Computed values

compound	space group	functional	result
K2CoCl2F2	C2/m, monoclinic	r2SCAN+U	average cobalt spin moment with its induced spin polarisation included 3 μB
Ba4Au3	R-3m	DFT (r2SCAN)	bandwidth of hyperbolic dispersion 0.00 eV; average interband dielectric loss factor ε″ over the 800–2500 nm band 29